First-principles data

CaCu3SnTc3O12 [#11] by r²SCAN+U, by a search for non-collinear orders → net moment with spins free to turn 1.76 μB per formula unit
Cu2OsSbO6 [#148] by r²SCAN+U, by a search for non-collinear orders → net moment with spins free to turn 0.00 μB per formula unit
CuFeSc2O5 [#187] by r²SCAN+U, by a search for non-collinear orders → net moment with spins free to turn 0.00 μB per formula unit
K4NaBi11Fe12O38 [#119] by r²SCAN+rVV10, by a search for non-collinear orders → net moment with spins free to turn 0.00 μB per formula unit
Tb13Cr3Ge2Te12 [#99] by r²SCAN, by a search for non-collinear orders (remark: 4f moments left out) → net moment with spins free to turn 4.03 μB per formula unit
Ni2MoO6 [P1] by r²SCAN+U, by a search for non-collinear orders → net moment with spins free to turn 2.00 μB per formula unit
MnFeF6 [C2/c] by r²SCAN+U, by a search for non-collinear orders → net moment with spins free to turn 0.00 μB per formula unit
Mn3WN4 [P-43m] by r²SCAN, by a search for non-collinear orders → net moment with spins free to turn 0.00 μB per formula unit
NaCuMn3Se4 [#215] by r²SCAN, by a search for non-collinear orders → net moment with spins free to turn 0.00 μB per formula unit
MnC6S [#38] by r²SCAN+rVV10, by a search for non-collinear orders → net moment with spins free to turn 0.00 μB per formula unit
iron(III) iodide (FeI3) [#227] by r²SCAN+U+rVV10, by a search for non-collinear orders → net moment with spins free to turn 0.00 μB per formula unit
AgFeF5 [#15] by r²SCAN+U, by a search for non-collinear orders → net moment with spins free to turn 0.00 μB per formula unit